Simulation summary

When the (110) surface of FeGa (Pm-3m, No. 221) (6.1 Å slab) is calculated with LDA, the net magnetization is 0.95 μB/atom.